DFT results

| Compound | Space group | System | observed | Functional | Remark | Result |
|---|---|---|---|---|---|---|
| hexagonal NiFe | P-6m2 | (11-20) facet, t_film = 7.4 Å | - | DFT-r2SCAN | doubtful | near-EF spin polarization -64.60 % |
| trigonal GeSi2 | P3m1 | Bi atom occupying a Ge lattice site (BiGe) (site 1 of 4), substituted fraction x = 1/12 | - | DFT (LDA) | - | substitution energy E_sub 1.64 eV |
| SbAs | - | (11-20) film, thickness ~10 Å, Bi replacing the outermost Sb atoms | - | PBE+D3 | - | work function φ 4.14 eV |
| monoclinic In3Ga3SbAs5 | Cm | - | - | DFT-r2SCAN | - | highest zone-center phonon frequency of the computed cell 245.6 cm^-1; ΔH_mix relative to InGaSb2 (R3m) and InGaAs2 (R3m) -5.489 meV per atom |
| trigonal HfZr2S6 | P-3m1 | Bi atom occupying a Hf lattice site (BiHf), substituted fraction x = 1/4 | - | PET-OMat-S+D3(BJ) (machine-learned potential) | - | substitution energy E_sub 4.92 eV |
| CsCl-type LiAg | Pm-3m | (110) surface, 13.4 Å film | - | revPBE | - | work function φ 3.18 eV |
| β-GaSe | P63/mmc | sheet, 1 layer | - | PBE+D3(BJ) | - | average nearest-neighbour interatomic distance 2.462 Å; separation of the outermost nuclei along the surface normal 4.817 Å; cell parameter a 3.770 Å |
| Ni3Cd2Sn2 | C2/m | - | - | DFT-PBE | - | shortest nearest-neighbor distance 2.541 Å |
| trigonal VMoN2 | P-3m1 | - | - | PET-OMAD-S (machine-learned potential) | - | enthalpy of formation -0.97 eV per atom |
| CdMnTe2 | P-3m1 | (10-10) surface, 3.7 Å film | - | DFT-PBE | not the ground state | density of electronic states g(E) within roughly 0.2 eV on either side of the Fermi level 0.380 states/eV per atom; near-EF spin polarization 15.55 %; maximum spin magnetic moment on a single atom 4.111 Bohr magnetons |
| monoclinic PdNiGe2 | P21/m | (010) facet, t_film = 5.3 Å | - | DFT-PBE | - | surface energy σ 1.13 J/m^2 |
| rock-salt NiO | - | - | ordered moment = 2 μB (for Ni, bulk) | DFT-PBEsol | not the ground state | density of electronic states g(E) within roughly 0.4 eV on either side of the Fermi level 0.873 states/eV per atom; near-EF spin polarization -20.01 %; maximum spin magnetic moment on a single atom 0.971 Bohr magnetons |
| MgHg3Zn2O6 | P3m1 | Mn substituting for Zn (site 2 of 2), 1 in 6 | - | rVV10 | - | cell parameter a 3.403 Å; c lattice constant 17.95 Å; average bond length at the dopant site (4 nearest neighbors) 1.930 Å; per-atom volume change ΔV/V0 0.060 % |
| monoclinic HfZrNbN3 | C2 | Sc atom occupying a Zr lattice site (ScZr), substituted fraction x = 1/5 | - | DFT-PBE | - | density of electronic states g(E) within roughly 0.4 eV on either side of the Fermi level 0.353 states/eV per atom |
| monoclinic Sc3InGaN5 | Cm | Zr atom occupying a Sc lattice site (ZrSc) (site 3 of 3), substituted fraction x = 1/9 | - | DFT-PBEsol | - | cell parameter a 10.49 Å; unit-cell parameter b 3.158 Å; c lattice constant 7.725 Å; average bond length at the dopant site (6 nearest neighbors) 2.216 Å; per-atom volume change ΔV/V0 0.552 % |
| trigonal BaCd2P2 | P-3m1 | (10-11) facet, t_film = 6.9 Å | - | RPBE | doubtful: it includes the strain energy of another functional's geometry | surface energy σ 0.24 J/m^2 |
| WMo | Imma | (010) surface, 4.4 Å film | - | DFT (LDA) | - | work function φ 4.46 eV |
| WZ AlAs | - | (10-10) facet, t_film = 17.4 Å | AlAs (zincblende, F-43m): electron affinity = 3.5 eV (298 K) | WC | - | electron affinity χ 3.87 eV |
| trigonal Al3P2As | P3m1 | (11-20) facet, t_film = 5.9 Å | - | PBE+D3(BJ) | doubtful: it includes the strain energy of another functional's geometry | surface energy σ 1.15 J/m^2 |
| tetragonal Zr3SnO8 | I-42m | - | - | DFT-r2SCAN | - | average volume per atom 11.4 Å³/atom |
| trigonal TaNbN | P31m | O atom occupying a N lattice site (ON) (site 1 of 2), substituted fraction x = 1/9 | - | DFT-PBEsol | - | substitution energy E_sub -0.40 eV |
| MgZnGe2O6 | R3 | neutral Mg vacancy, 40-atom cell, from the pure elements | - | PBEsol+D3(BJ) | doubtful: it includes the strain energy of another functional's geometry | formation enthalpy 9.63 eV |
| trigonal Ga2TeSe | P3m1 | sheet, 3 layers thick | - | DFT (LDA) | doubtful | ionization energy 4.67 eV |
| zinc-blende SnGe | - | - | - | PET-OMAD-S (machine-learned potential) | - | enthalpy of formation 0.03 eV per atom |